Calculated properties

CuCo3(PO4)4 (space group Pm) was studied in r2SCAN, where its distance between the nearest phosphorus and oxygen atoms equals 1.50 Å, its distance between the nearest copper and oxygen atoms equals 1.81 Å and its distance between the nearest cobalt and oxygen atoms equals 1.84 Å.